CsReF6 (R-3) by PBEsol+SOC => largest spin moment on one atom 1.428 μB, largest orbital moment on one atom, in size 0.690 μB
Nb6Cr8Co8Ge7 (Fm-3m) by DFT-PBE => largest spin moment on one atom 0.280 μB
LuCr2AlO6 (R3) by TASK => largest spin moment on one atom 3.075 μB
CdMn3Se2Te2 (R3m), at 2 GPa by hybrid DFT (HSE06) (remark: not the ground state) => largest spin moment on one atom 4.643 μB
SrBiFeNbO6 (R3), -1.5% biaxial strain in the (0001) plane by PBE0-1/3 => largest spin moment on one atom 3.694 μB
SrCoF6 (R-3m) by HISS (remark: doubtful: the run may have ended in a false, metastable or unconverged electronic or spin state) => largest spin moment on one atom 2.890 μB
La3FeAl2O9 (Cmmm), +1.6% uniaxial strain along [010], other dimensions held by DFT (r2SCAN) => largest spin moment on one atom 4.127 μB, energy relative to the unstrained cell 3.046 meV/atom, uniaxial stress, positive in tension 5.774 GPa
HfZr2VN4 (Cm), +1.5% uniaxial strain along [100] by HISS => largest spin moment on one atom 2.052 μB